First-principles data

formula & case & method & average S–O bond length over 2 bonds to the defect S [Å] \\
\hline
m-hafnium oxide & substitutional S on the O site next to substitutional Mg on the Hf site (S_O–Mg_Hf), charge state +4, 3-fold coordinated O site, C1 symmetry & RPBE at r²SCAN's lattice & 1.538 \\